First-principles data

| Compound | Space group | System | Functional | Result | experiment |
|---|---|---|---|---|---|
| PdTeO3 | P21/m, monoclinic | +0.5% biaxial strain in the (001) plane | r²SCAN+rVV10 | minimum optical phonon frequency ω_min at the Γ point (imaginary modes negative) 88.70 1/cm | - |
| Pb2CdSSe2 | Imm2 | - | r²SCAN | minimum optical phonon frequency ω_min at the Γ point (imaginary modes negative) -31.06 1/cm | - |
| LaScNi2Al4 | Amm2, orthorhombic | - | MACE-MPA-0 (machine-learned potential) | minimum optical phonon frequency ω_min at the Γ point (imaginary modes negative) 105.6 1/cm | - |
| LaSc2Ga3 | P4/mmm | -1.6% biaxial strain in the (001) plane | HSE | minimum optical phonon frequency ω_min at the Γ point (imaginary modes negative) 79.06 1/cm | - |
| Zn2GaAl2 | I4/mmm | - | HSE | minimum optical phonon frequency ω_min at the Γ point (imaginary modes negative) 37.22 1/cm | - |
| Mg2Cu3Bi | R-3m | - | MACE-MPA-0 (machine-learned potential) | minimum optical phonon frequency ω_min at the Γ point (imaginary modes negative) 58.61 1/cm | - |
| ordered In0.8Ga0.2As | I-4, tetragonal | on the lattice of In4GaP5 | GGA-PBEsol | minimum optical phonon frequency ω_min at the Γ point (imaginary modes negative) 52.70 1/cm | - |
| 4H-SnS2 | - | +1.8% shear strain between [0001] and [1-100] | DFT-LDA | minimum optical phonon frequency ω_min at the Γ point (imaginary modes negative) 31.58 1/cm | - |
| SiC | Pnnm, orthorhombic | at 3 GPa | GGA-PBEsol | minimum optical phonon frequency ω_min at the Γ point (imaginary modes negative) 186.7 1/cm; direction-averaged lattice contribution to the thermal conductivity at 300 K 300.9 W/(m·K); directionally averaged lattice thermal conductivity at 300 K without isotope scattering 331.1 W/(m·K) | SiC (phase not stated) at ambient pressure: thermal conductivity = 4.9 W/(cm K) (substrate) |
| HfPtPd2 | P4/mmm | - | DFT-LDA | minimum optical phonon frequency ω_min at the Γ point (imaginary modes negative) 109.8 1/cm | - |
| Ti3Al2 | R-3m | - | r²SCAN | minimum optical phonon frequency ω_min at the Γ point (imaginary modes negative) 187.3 1/cm | - |
| IrIn6 | P4/mmm, tetragonal | at 1 GPa | MACE-MPA-0 (machine-learned potential) | minimum optical phonon frequency ω_min at the Γ point (imaginary modes negative) 30.34 1/cm | - |